| Formula | Symmetry | Functional | ΔE_mix vs. I41/amd YBiO4 and I41/amd YTaO4 [meV/atom] |
|---|---|---|---|
| Y2TaBiO8 | I-4m2 | HSE06 | 7.155 |